rev-vdW-DF2 predicts that the dissociation of adsorbed CH3OH into adsorbed CH2OH and H on Ru(0001) (remark: this method missed its lab check) has a transition-state energy relative to the adsorbed reactant of 0.66 eV and an ETS − E(gas-phase reactant) of -0.10 eV.
rev-vdW-DF2 gives the reaction MoCp2Cl2* → MoCpCl2* + (Cp)* on Mo(110) (remark: this method missed its lab check; the path may rise further; it probably has a faster way to split; only an estimate, as no saddle converged; further bonds break past the saddle) a transition-state energy relative to the adsorbed reactant of 0.10 eV and an ETS − E(gas-phase reactant) of -3.18 eV.